Calculated properties

spinel MnRh₂O₄ / HSE06 / largest sphere-integrated Mn moment magnitude: 4.08 μB
lithium chromate(V) (P2₁2₁2₁) / HSE06 / largest sphere-integrated Cr moment magnitude: 0.79 μB